First-principles data

Rb3K3Zn4Sn3Se13 (R3m, no. 160) by r²SCAN+rVV10 => density 3.62 g/cm^3, energy above the lowest-energy combination of other phases 54 meV atom⁻¹, E_coh 3.15 eV per atom; vs experimental value: Rb3K3Zn4Sn3Se13 (trigonal): density 3.435 g/cm³ (single crystal, calculated from X-ray cell)
KPt6TlB2 (P6/mmm, no. 191) by r²SCAN+rVV10 => density 15.52 g/cm^3, energy above the lowest-energy combination of other phases -19 meV atom⁻¹, E_coh 5.57 eV per atom, density of states at the Fermi level 0.24 per eV per atom